Computed values

formula, space group, functional, result
LaHoPdTe3, P21/m, r2SCAN+rVV10, absolute value of the nuclear quadrupole coupling constant of palladium 18.5 MHz; highest ν_NQR(Pd) 5.16 MHz
MgHfPd, P4/nmm, r2SCAN, absolute value of the nuclear quadrupole coupling constant of hafnium 936 MHz; highest ν_NQR(Hf) 201 MHz; EFG tensor eigenvalue Vzz for Pd -3.82 ×10²¹ V/m²; quadrupole asymmetry parameter for palladium 0.00; absolute value of the nuclear quadrupole coupling constant of palladium 61.0 MHz; highest ν_NQR(Pd) 18.3 MHz